Calculated properties

| formula | symmetry | system | theory | remark | ⁹¹Zr hyperfine interaction tensor eigenvalue closest to zero [MHz] | A(⁹¹Zr) principal value (middle in magnitude) [MHz] | largest-magnitude principal value of the ⁹¹Zr hyperfine tensor [MHz] |
|---|---|---|---|---|---|---|---|
| monoclinic zirconium dioxide | P2₁/c, No. 14 | Au_Zr defect, charge 0, spin 1/2, about C1 symmetry, nucleus: Zr with 7 O at 2.08 to 2.18 Å, 2.08 Å from the atom with the most spin | DFT-HSE06 | this charge is never the stable one; the isotropic part is numerically unsure by about 3 MHz; the isotropic part lacks core polarization | 12.6 | 13.7 | 14.4 |